Simulation summary

When a (001)-oriented rocksalt tin monoselenide surface (d_slab = 12.1 Å) is calculated with DFT (PBEsol) (remark: doubtful: it includes the strain energy of another functional's geometry), the E_surf is 0.2 J m-2.

We ran DFT (PBE) on cubic MgAg2 (space group Fd-3m, no. 227) and found that its density of states N(E) averaged over approximately EF ± 0.4 eV is 0.396 states/eV per atom.

We ran r2SCAN meta-GGA on rhombohedral cadmium tin arsenide (space group R-3m, no. 166) and found that its density of states N(E) averaged over approximately EF ± 0.4 eV is 0.472 states/eV per atom.

When a (010)-oriented orthorhombic zirconium germanate surface (space group Cmmm, no. 65) (d_slab = 13.4 Å) is calculated with DFT (PBEsol), the E_surf is 1.1 J m-2.